According to hybrid DFT (HSE06), missing O atom near the interface of amorphous ZrO$_2$ with amorphous Al$_2$O$_3$ (1.9 Å into the a-Al$_2$O$_3$ from interface 1) (remark: one site in one model; one charge is only metastable; the glass itself may hold the carrier; includes a wider rearrangement of the stack; a lower structure may be missing; this method missed its lab check) has a (+2/+1) charge transition level above the a-ZrO$_2$ VBM of 6.02 eV.